DFT results

clean W(110) surface, surface W atom (bonded to 10 W, and to 2 C of the adsorbate; 0.2 Å above the adsorbate-free surface's top heavy atom) beside intact adsorbed HfCp(NMe2)3, adsorbed at an areal density of 0.88/nm²; r²SCAN+rVV10 (remark: partly dissociated, with a bond stretched by over 18%); d_min(W–W): 2.68 Å; longest W–W bond: 3.26 Å; smallest r(W–C) to the adsorbed species: 2.47 Å; largest W(surface)–C(adsorbate) bond distance: 2.55 Å